Simulation summary

When vulcanite CuTe (Pmmn) is calculated with r2SCAN+rVV10, the ρ_calc is 6.99 g/cm3, the signed distance to the hull of all other phases (positive above) is -14 meV atom⁻¹, the cohesive energy of the solid is 3.39 eV per atom and the DOS at EF is 0.35 per eV per atom. In experiments on it, the density is 7.09 g/cm³ (orthorhombic, 298 K) and the cohesive energy is 578 kJ/mol, or 3 eV per atom (heats of formation). When Li2TbTl (Fm-3m) (temperature: 300, doping: 20) is calculated with r²SCAN (remark: 4f levels left out), the electron conductivity effective mass m*c (n = 10²⁰ cm⁻³, T = 300 K) is 0.37 m₀, the Nv*K* for electrons (n = 10²⁰ cm⁻³, T = 300 K) is 9.5, the p-type conductivity mass at 300 K and a doping level of 10²⁰ cm⁻³ is 0.39 m₀ and the complexity factor Nv*K* at a hole doping level of 10²⁰ cm⁻³ and T = 300 K is 2.9. We ran HSE06 on AsPSe3 (P3) and found that its calculated band gap is 1.36 eV. When MgPdH (P4/mmm) is calculated with isotropic Eliashberg theory in r2SCAN, the Tc (iso. Eliashberg, r2SCAN) is 1.1 K.